Calculated properties

Formula & Space group & Case & Functional & Remark & Result \\
\hline
sodium magnesium arsenide NaMgAs & No. 129 & (001) biaxial strain, ε = -1.5% & WC & - & E(ε) − E(0) 2.533 meV per atom; average of the two in-plane principal stresses (tension taken as positive) -1.193 GPa \\
Na2FeO4 (sodium ferrate) & No. 63 & (001) biaxial strain, ε = -1.6% & PET-OMat-S (machine-learned potential) & - & E(ε) − E(0) 1.615 meV per atom; average of the two in-plane principal stresses (tension taken as positive) -1.119 GPa \\
wurtzite silicon carbide & - & ε = +1% along [0001], all other strain components zero & PBE & - & E(ε) − E(0) 1.700 meV per atom; longitudinal stress in uniaxial tension (+) or compression (−) 5.219 GPa \\
copper nickel oxide Cu2NiO4 & No. 74 & (001) biaxial strain, ε = -1.5% & MACE-MPA-0 (machine-learned potential) & doubtful: it relaxed to a cell whose proportions differ from the given one's by over 8% & E(ε) − E(0) 1.866 meV per atom; average of the two in-plane principal stresses (tension taken as positive) -2.002 GPa \\
Ba2SrHfTi2O9 & Cmmm & +1% biaxial strain in the (001) plane & MACE-MPA-0 (machine-learned potential) & - & E(ε) − E(0) 2.610 meV per atom; average of the two in-plane principal stresses (tension taken as positive) 3.044 GPa \\
Pt2NCl & No. 77 & (001) biaxial strain, ε = +1.5% & PET-OMat-S (machine-learned potential) & - & E(ε) − E(0) 3.418 meV per atom; average of the two in-plane principal stresses (tension taken as positive) 1.660 GPa \\
Sn2Si3Ge5 & No. 119 & (001) biaxial strain, ε = +1.2% & rSCAN & doubtful & E(ε) − E(0) 2.757 meV per atom \\
CdZnSeTe & No. 160 & (10-10) biaxial strain, ε = +1.2% & MACE-MPA-0 (machine-learned potential) & - & E(ε) − E(0) 1.802 meV per atom; average of the two in-plane principal stresses (tension taken as positive) 0.795 GPa \\
Ag2InGaSe4 & I-4 & +1.2% biaxial strain in the (110) plane & PBEsol & - & E(ε) − E(0) 1.794 meV per atom; average of the two in-plane principal stresses (tension taken as positive) 0.999 GPa \\
indium gallium telluride InGa3Te4 & No. 156 & ε = +1.5% along [1-100], all other strain components zero & SevenNet-l3i5+D3(BJ) (machine-learned potential) & - & E(ε) − E(0) 1.285 meV per atom; longitudinal stress in uniaxial tension (+) or compression (−) 0.873 GPa \\
cobalt nickel silicide CoNi2Si6 & No. 71 & uniaxial strain ε = +1% along [100] & GFN1-xTB (tight binding) & - & E(ε) − E(0) 0.354 meV per atom; longitudinal stress in uniaxial tension (+) or compression (−) 0.765 GPa \\
WSSe & - & sheet, +1.5% biaxial strain in its plane & PBE & - & E(ε) − E(0) 6.468 meV per atom; avg. in-plane σ2D (tension > 0) 2.260 N/m \\
L1₁-ordered PtCu & - & (0001) biaxial strain, ε = +1% & PET-MAD-S 1.6 (machine-learned potential) & - & E(ε) − E(0) 2.869 meV per atom; average of the two in-plane principal stresses (tension taken as positive) 3.316 GPa \\
TiMoCSi & No. 160 & under +1.2% shear between [11-20] and [1-100] & PET-OMat-S (machine-learned potential) & - & E(ε) − E(0) 0.348 meV per atom; tangential stress 0.715 GPa \\
Ge5SiN8 & R-3m & +1% biaxial strain in the (0001) plane & PBE+D3(BJ) & doubtful: it includes the strain energy of another functional's geometry & E(ε) − E(0) 0.115 meV per atom \\
B1 lead telluride & - & +2% biaxial (001) strain at constant perpendicular cell length & LDA & - & E(ε) − E(0) 10.53 meV per atom; average of the two in-plane principal stresses (tension taken as positive) 2.487 GPa \\